Calculated properties

r²SCAN predicts that manganese (Mn) (space group I4/mmm, tetragonal) has a CIELAB lightness of 66, a CIELAB a* of -4, a b* of 6 and a chroma C* of 7.

r²SCAN gives YPtZn (space group P$\bar{6}$2m, hexagonal) (remark: metallic, and in good metals electrons carry most of the heat) a K/μ of 3.35, a P-wave velocity V$_{P}$ of 3.97 km s⁻¹, a transverse speed of sound of 1.83 km s⁻¹, a mean acoustic wave velocity of 2.06 km s⁻¹, a T$_{Debye}$ of 228 K and a minimal lattice thermal conductivity (k$_{min}$) of 0.59 W/mK.